Simulation summary

stannite Cu2HgGeTe4 in I-42m, No. 121, temperature: 900, bands: hse06 | Boltzmann transport with scattering in proportion to the density of states (r2SCAN's bands fitted to HSE06's, with spin-orbit coupling) | undoped Seebeck coefficient at 900 K (scattering rate proportional to the DOS) -169 μV/K